Calculated properties

IrPd5 in Cmmm | r2SCAN | density of states at the Fermi energy 1.51 per eV per atom
Cs3Eu2Cl7 in I4/mmm | r2SCAN+rVV10 | zz component of the Eu electric-field-gradient tensor in its principal axis system -1.82 ×10²¹ V/m² | Eu-site field-gradient asymmetry parameter 0.00 | absolute value of eQV_zz/h at the europium nucleus 39.8 MHz | position of the highest-frequency peak in the europium NQR spectrum 11.9 MHz
Ti2CuAl in P4/mmm | r2SCAN | zz component of the Ti electric-field-gradient tensor in its principal axis system -1.14 ×10²¹ V/m² | Ti-site field-gradient asymmetry parameter 0.76 | absolute value of eQV_zz/h at the titanium nucleus 6.79 MHz | position of the highest-frequency peak in the titanium NQR spectrum 1.36 MHz | zz component of the Cu electric-field-gradient tensor in its principal axis system -4.06 ×10²¹ V/m² | Cu-site field-gradient asymmetry parameter 0.00
KMoF6 in Immm | r2SCAN+U | average Bader volume of K 20.4 Å3 | average Bader volume of Mo 8.9 Å3 | average Bader volume of F 16.9 Å3
SrGa4Sn2 in C2/c | r2SCAN | average Bader volume of Sr 19.4 Å3 | average Bader volume of Ga 22.2 Å3 | average Bader volume of Sn 27.4 Å3
Rb2PoTe3O12 in R-3m | r2SCAN with spin–orbit coupling | valence-band spin-splitting energy 0.00 meV | spin-splitting parameter α of the valence band 0.00 eV Å | spin splitting Δ_CB 0.00 meV | conduction-band spin-splitting constant α 0.00 eV Å
Ba2Ir2In3 in C2/m | r2SCAN | atomic volume 26 Å3/atom
La2YMgCo in P4/mmm | r2SCAN | absolute value of eQV_zz/h at the cobalt nucleus 104 MHz | position of the highest-frequency peak in the cobalt NQR spectrum 22.2 MHz